DFT results

formula; system; theory; remark; log10 of the forward rate constant in s⁻¹ (200 °C); log10 of the forward rate constant in s⁻¹ (300 °C); log10 of the forward rate constant in s⁻¹ (400 °C)
decomposition of surface-bound N2O to surface-bound NO and N on Ir(111) with 7.8 coadsorbed CO per nm²; slab cell with a surface area of 1.03 nm²; harmonic transition-state theory on optB88-vdW//rev-vdW-DF2; "the same calculation in rev-vdW-DF2 missed its lab check on clean surfaces' barriers; the layer rearranges into a higher form than its reference, and a lower one may exist; the barrier may be too high, as the path starts above the reactants' lowest state"; 6.9; 8.1; 8.8
reaction Ni(CH2CHCH2)(Cp)* → Ni(Cp)* + CH2CHCH2* on Ni/Si-terminated NiSi(111) precovered with 2.6 H per nm²; slab cell with a surface area of 1.16 nm²; harmonic transition-state theory on rev-vdW-DF2; "this method missed its lab check on clean surfaces' barriers; the layer rearranges into a higher form than its reference, and a lower one may exist; the barrier may be too high, as the path starts above the reactants' lowest state; may be too fast, as any rise to the separated fragments isn't counted"; 4.2; 5.8; 7.0